First-principles data

HSE03 run on Na8O12SnTi3 in #5, external pressure of 4 GPa finished: calculated band gap = 4.54 eV
optB88-vdW run on Hf3ZrO8 in P-4m2 finished: calculated band gap = 4.34 eV
HSE06 run on Cu2HOI in Pnma, at 8 GPa finished: calculated band gap = 2.07 eV
r2SCAN+D3(BJ) run on ordered HfS0.5SeTe0.5 in #156, +1.12% shear deformation between [11-20] and [0001] finished: calculated band gap = 0.00 eV